LAK gives Mn6Al2O (space group P-3m1, no. 164) a calculated Eg of 0.0 eV.
PBEsol predicts that Y3InN2 (space group P63/mmc, no. 194) (at a pressure of 16 GPa) has a calculated Eg of 0.0 eV.
LDA predicts that Ba3As2S8 (space group P-3m1) (+1.5% biaxial strain in the (0001) plane, other dimensions held) has a calculated Eg of 1.1 eV.
HSE06 predicts that Ag3ZrSe4 (space group Amm2) has a calculated Eg of 0.0 eV.
GAM predicts that Ir5Ni (space group P4/mmm) has a calculated Eg of 0.0 eV.
HSE06 predicts that LaCuP (space group P63/mmc, no. 194) has a calculated Eg of 0.0 eV.
HSE06 predicts that La2BiTe (space group Fddd, no. 70) has a calculated Eg of 0.0 eV.
PBEsol+DMFT predicts that Cr5Ge3C (space group P63/mcm) has a calculated Eg of 0.0 eV.